{"compound": "orthorhombic C16H8O3", "space_group": "P212121, No. 19", "method": "r2SCAN+rVV10", "volume [Å³ per atom]": 10}
{"compound": "monoclinic C15H7Cl2N4O2", "space_group": "P21/c, No. 14", "system": "at 0.5 GPa", "method": "r2SCAN+D4", "hole mass (harmonic mean over directions) [m_e]": 1.075}
{"compound": "orthorhombic Ti2HfBa3O9", "space_group": "Amm2, No. 38", "method": "PBEsol", "mean electron effective mass [electron masses]": 0.81}
{"compound": "trigonal Y4Ga3BN8", "space_group": "P3m1, No. 156", "method": "PET-OMat-S (machine-learned potential)", "remark": "without LO-TO splitting", "highest zone-center phonon frequency [cm⁻¹]": 1195}